Calculated properties

Compound & Case & Functional & Remark & ⁷¹Ga quadrupole coupling C_Q (eQV_zz/h) [MHz] \\
\hline
a-InGaZnO$_{4}$ at a low density of 4.75 g/cm³ & Ga atom (bonded to 4 O; 3.32 Å from the defect) at interstitial H (charge -1; as H on metal; nearest metals Ga at 1.6 Å, Ga at 3.3 Å, Zn at 3.5 Å, Zn at 3.5 Å and Ga at 3.6 Å) & LAK on r2SCAN geometries & such values missed their lab check; a learned potential made the glass; usually not the lowest form at this charge; includes a lasting rearrangement of the glass & 15.0 \\